First-principles data

crystal & symmetry & method & result \\
\hline
BaMn2Fe4O11 & Cc, monoclinic & r2SCAN+U & mass density 5.47 g/cc; decomposition energy (negative if stable) -15 meV/atom \\
ZnIn2SnAs4 & I-42m, tetragonal & DFT (r2SCAN) & mass density 5.51 g/cc; decomposition energy (negative if stable) 7 meV/atom; cohesive energy (E_coh) 2.95 eV per atom \\
NiNb2O6 (nickel(II) niobate) & C2/c, monoclinic & r2SCAN+U & mass density 4.28 g/cc; decomposition energy (negative if stable) 151 meV/atom \\
InGa2Te3 & C2/m, monoclinic & DFT (LDA) & mass density 5.87 g/cc; decomposition energy (negative if stable) 18 meV/atom \\